compound & space group & method & computed electronic band gap [eV] \\
\hline
Cs$_{2}$GeBrF$_{5}$ & I4mm & DFT-HSE06 & 5.50 \\